DFT results

(101̄0)-oriented trigonal LaAl₂Ge₂ surface (space group P3̄m1), terminated by a half-occupied layer of La over AlGe; r²SCAN; isotropic surface stress f (tensile positive): 1.0 N/m
orthorhombic MgV₂O₅ (space group Cmcm); r2SCAN+U; nearest-neighbour bond length d(V–O): 1.62 angstrom; nearest-neighbour bond length d(Mg–O): 2.03 angstrom
rhombohedral barium titanate, Fe_Ba; HSE06; 0–0 transition energy for electron capture starting from charge state +1: 2.20 eV; relaxation energy E_rel (electron capture, initial charge +1): 1.67 eV; mean phonon energy ħω for electron capture at q = +1: 69 meV; lower bound on the HR factor for electron capture at charge +1: 24.2; classical ΔEb for nonradiative electron capture at charge +1: 0.04 eV
(001)-oriented monoclinic Ca₄SiN₄ surface (space group P2₁/c), terminated by Ca over N; r²SCAN; unoccupied surface-state depth (Ec − Ess): 0.98 eV; isotropic surface stress f (tensile positive): 1.0 N/m
(100)-oriented orthorhombic Ba₂MgAs₂ surface (space group Cmc2₁), terminated by Ba₂MgAs₂ over Ba₂MgAs₂; r2SCAN+rVV10; filled surface-state position with respect to the VB maximum: 0.19 eV; unoccupied surface-state depth (Ec − Ess): 0.13 eV; isotropic surface stress f (tensile positive): 0.0 N/m
Y2MoO6 (space group P42/mnm), (001) surface, ending in Y over 2 O, from the bulk band edges; r²SCAN; valence band maximum below the vacuum level: 4.18 eV
(100)-oriented cubic VAl₁₀ surface (space group Fd3̄m), terminated by a half-occupied layer of Al over 2 Al; r²SCAN; E_surf: 1.28 J m⁻²
monoclinic Bi₃InSn₂Se₈ (space group C2/m), V_Se, site 4i at 0.12 0 0.46; HSE06 (remark: further charges may be stable); (+1/+2) charge transition level above the VBM: 0.65 eV; (+1/+2) charge transition level below the CBM: 0.00 eV; (0/+1) charge transition level above the VBM: 0.65 eV; (0/+1) charge transition level below the CBM: 0.00 eV
(101̄4)-oriented calcite-type vanadium borate surface, terminated by O over VBO; r2SCAN+U; local magnetic moment of the topmost V atoms: 1.52 Bohr magnetons
(100)-oriented tetragonal FeCo₃Al₂ surface (space group P4/mmm), terminated by a half-occupied layer of Co over FeAl₂; r²SCAN; shift of the outer Co atoms toward the vacuum, relative to the slab midplane: 0.03 angstrom
orthorhombic CaZrO3 (space group Pnma), Zr on Ca's site; r2SCAN with HSE06 band edges (remark: further charges may be stable); number of unpaired electrons in the +2 charge state: 0.00; number of unpaired electrons in the +1 charge state: 1; number of unpaired electrons in the 0 charge state: 0.00
(101̄7)-oriented rhombohedral MgHfN₂ surface (space group R3̄m), terminated by a half-occupied layer of Mg over N; r²SCAN; shift of the outer Mg atoms toward the vacuum, relative to the slab midplane: -0.10 angstrom
orthorhombic MgCoBO₄ (space group Pnma), Li_Mg; HSE06; (−1/0) charge transition level above the VBM: 1.30 eV; (−1/0) charge transition level below the CBM: 3.10 eV
tetragonal Ca₂Ge₇O₁₆ (space group P4̄b2), La_Ca, in the growth that favours it most; r2SCAN with HSE06 band edges (remark: further charges may be stable); defect formation energy E^f for a mid-gap Fermi level: -0.59 eV
tetragonal tungsten digermanide (space group I4/mmm), dilute As impurity; r²SCAN (remark: it replaces Ge); ΔH_sol at saturation: 0.45 eV; solute misfit volume: 1.1 Å³ per solute atom
MgZn2Se3 (space group Cc), Se vacancy, site 4a at 0.39 0.08 0.13, in the growth that favours it most; r2SCAN with HSE06 band edges (remark: further charges may be stable); energy of formation for net charge +2 with the electron chemical potential at the VBM: -0.84 eV; energy of formation for net charge +1 with the electron chemical potential at the VBM: 1.12 eV; energy of formation for net charge 0 with the electron chemical potential at the VBM: 2.34 eV; energy of formation for net charge -1 with the electron chemical potential at the VBM: 5.02 eV; energy of formation for net charge -2 with the electron chemical potential at the VBM: 7.67 eV